Calculated properties

Na1 Se8 Ti5 (C2/m), neutral Se vacancy (site 3 of 4), 28-atom cell by MS0 => average DOS within approximately ±0.4 eV of the Fermi level 0.639 states/eV per atom
Be1 Se4 Zn3 (R3m), Sb substitutional on Se (site 4 of 4), 1 in 16 by r2SCAN+D3(BJ) (remark: doubtful: the moment doesn't fit the electron count, so bands are partly filled on this k-mesh) => net spin magnetic moment per cell 0.778 μB, maximum atom-resolved spin moment 0.158 μB
monoclinic Sr₂SiO₄ by r2SCAN => enthalpy of formation -3.30 eV per atom; vs expt.: formation enthalpy -2329 kJ/mol (monoclinic)
Ru6ZnSi5 (C2/m), Pb substituting for Si (site 1 of 3), 1 in 10 by HSE06 => substitutional energy 3.95 eV
Co4 Mo1 Nb3 Si4 (Pm) by r2SCAN => average DOS within approximately ±0.4 eV of the Fermi level 0.525 states/eV per atom, mixing energy relative to NbCoSi and MoCoSi in the Pnma structure -1.766 meV atom⁻¹
Rh2 Y2 Zn1(010) surface (Immm), 11.6 Å film by HSE03 => work function Φ 3.36 eV
Ba2Au3AgGa4 (P-4m2), neutral Ba vacancy, 30-atom cell by PBEsol => average DOS within approximately ±0.4 eV of the Fermi level 0.524 states/eV per atom
Pt1 Ta1(110) surface (Cmcm), 5.4 Å film by EAM (force field) => surface energy γ 2.06 J/m²
cubic InP(110) surface (F-43m), 14.5 Å film by r2SCAN => surface energy γ 0.73 J/m²; vs expt.: surface energy 0.86 J/m² ((110) face, fracture surface energy)
Al3 Ni1 Pt1(11-20) surface (P3m1), 6.2 Å film by PBEsol => work function Φ 4.75 eV
Ba1 Cu1 Se3 Y1 (P2₁/m) by r2SCAN => atomic volume 27.3 Å³ per atom
Ba2 In1 Mg6(100) surface (C2/m), 21.2 Å film by r2SCAN+D3(BJ) => work function Φ 2.61 eV
Al1 Rb1 S2 (C2/c) by PET-MAD-S 1.6+D3(BJ) (machine-learned potential) => atomic volume 27.6 Å³ per atom
S1 Se3 Sn1 Ti1, 2D slab by PBEsol => average DOS within approximately ±0.4 eV of the Fermi level 0.257 states/eV per atom
Rh2CuAl8 (C2/m), neutral Rh vacancy, 33-atom cell, from the pure elements by PBEsol => energy of formation 3.69 eV
NiV2F12 (P-1), sheet, 1 layer by r2SCAN+rVV10 => EA 6.93 eV
Pd4 Sc5 Zn1(110) surface (P4/mmm), 4.6 Å film by HSE06 => theoretical electronic band gap 0.00 eV
Cd3 Se2 Te1 (I-4m2), neutral Cd interstitial, 30-atom cell, from the pure elements by HSE06 => energy of formation 2.37 eV
Cu1 Ga1 N1 Sr1(100) surface (P4/nmm), 11.2 Å film by r2SCAN+SOC => theoretical electronic band gap 0.00 eV
Cu1 O3 Si1 (Pmma), Sn substitutional on Si, 1 in 6 by r2SCAN+rVV10 (remark: not the ground state) => lattice parameter along the a axis 8.282 angstrom, cell length b 2.887 angstrom, lattice parameter c 4.779 angstrom, average distance from the dopant site to its 4 nearest neighbors 1.941 angstrom, volume change per atom 1.990 %
Ag1 Al3 Cu1(10-10) surface (P-3m1), 11.0 Å film by SevenNet-l3i5 (machine-learned potential) => surface energy γ 1.09 J/m²
PdNi4, (110) film, about 8 Å thick ({210} on the underlying cubic axes) by PBEsol => lattice parameter along the a axis 3.560 angstrom, cell length b 7.969 angstrom, average nearest-neighbour interatomic distance 2.417 angstrom, thickness d from the bottommost to the topmost atom 6.899 angstrom
Mo1 V3 W3(100) surface (P-1), 9.2 Å film by r2SCAN => surface energy γ 3.58 J/m²
chalcopyrite CuAlSe2 (I-42d) by SCAN => theoretical electronic band gap 1.46 eV; vs expt.: band gap 2.71 eV (chalcopyrite)